First-principles data

HSE06 on r2SCAN geometries run on amorphous In-Ga-Zn-O (In:Ga:Zn = 1:1:2), O atom (bonded to 2 In and 1 Ga at 1.88 to 2.10 Å), quenched structure 8, no defects (remark: such values missed their lab check; a learned potential made the glass) finished: ¹⁷O NMR quadrupolar coupling parameter C_Q = 4.14 MHz